Relaxed structures from a DFT study of the etch step *Ga + *OH + HI(g) → *Ga-I + H2O(g) (HI turning OH into H2O, with its I going to Ga) on amorphous InGaZnO4 with 6.9 OH per nm²

They can include metastable forms and reference structures, such as a clean host or a free molecule. Learned potentials proposed many of the starting structures, and made any amorphous part.

A slab (Ga12H13IIn12O54Zn12), relaxed in r2SCAN+rVV10 with the first 49 atoms held:
104
Lattice="10.829 0 0 0.3179 10.7511 0 0 0 27.5" pbc="T T F"
H 6.159 1.301 6.038
H 9.985 6.903 6
O 6.706 1.677 6.732
H 1.831 8.44 6.737
O 10.09 6.826 6.95
O 8.868 9.608 7.05
H 6.772 5.285 7.134
O 2.513 8.651 7.381
H 3.297 10.146 7.561
Zn 3.717 7.121 7.902
Zn 6.086 3.032 8.03
O 6.423 4.947 7.963
O 2.601 5.678 8.016
In 7.698 0.346 8.124
Zn 0.766 6.134 8.088
Ga 9.493 8.29 8.071
O 3.888 10.652 8.162
O 5.386 7.717 8.442
O 4.489 2.702 9.114
O 0.259 7.92 9.051
O 1.716 3.176 9.243
Zn 1.709 9.127 9.236
Ga 4.83 9.322 9.173
O 7.258 2.042 9.269
In 2.622 1.39 9.402
H 9.552 5.044 9.396
O 10.501 5.272 9.447
O 6.345 10.305 9.376
O 8.415 7.617 9.45
In 3.377 4.463 9.578
In 6.727 6.307 9.645
O 9.246 10.389 9.787
O 0.994 0.127 9.881
O 3.435 8.629 10.243
In 5.629 1.426 10.6
O 8.09 4.944 10.619
O 4.987 5.459 10.582
Ga 10.218 0.599 10.681
O 9.913 2.411 10.734
Zn 8.079 2.971 10.749
In 10.23 7.105 10.838
In 7.68 9.351 10.783
In 0.573 3.853 10.89
O 3.678 0.929 11.12
O 2.184 5.177 11.183
Zn 4.381 7.154 11.381
O 6.287 7.765 11.385
O 6.467 2.804 11.964
Zn 2.419 8.977 11.968
O 0.561 8.506 11.884
O 6.574 0.072 11.966
O 1.545 2.359 12.112
O 10.397 5.535 12.209
Zn 5.673 4.575 12.292
Ga 8.678 4.975 12.44
O 9.971 0.344 12.523
O 8.759 8.321 12.456
Ga 2.902 1.192 12.865
O 3.307 7.316 12.907
Ga 7.108 7.543 13.081
Ga 10.274 9.339 13.09
O 8.906 3.289 13.191
O 7.181 5.717 13.214
In 2.314 5.421 13.278
O 3.058 10.104 13.323
In 10.762 2.182 13.441
In 6.554 1.27 13.583
O 4.269 4.602 13.665
O 4.461 1.65 13.875
O 6.006 8.477 14.221
Zn 4.093 8.612 14.157
O 1.642 1.334 14.448
O 0.982 4.056 14.519
Ga 4.745 3.234 14.769
O 1.315 6.588 14.807
O 10.81 9.604 14.834
O 7.512 0.005 14.96
O 6.613 2.929 15.014
Ga 8.411 3.354 15.002
Zn 1.885 10.294 15.178
H 1.841 7.286 15.256
O 9.756 2.119 15.443
O 9.138 4.944 15.5
O 8.359 7.917 15.544
Ga 7.061 9.21 15.549
Zn 9.265 0.315 15.736
Ga 0.216 5.351 15.734
O 2.867 8.663 15.716
In 1.512 2.558 16.091
O 3.629 3.164 16.272
Zn 10.279 8.417 16.268
Ga 8.493 6.348 16.527
H 3.3 8.742 16.575
H 3.742 3.886 16.899
O 1.403 0.669 16.997
O 10.312 6.663 16.953
O 0.973 4.281 17.174
O 9.959 10.049 17.361
H 0.644 0.427 17.546
O 7.144 5.831 17.573
I 5.815 9.499 17.741
H 6.638 6.585 17.893
H 0.502 4.336 18.011
H 9.271 9.995 18.032
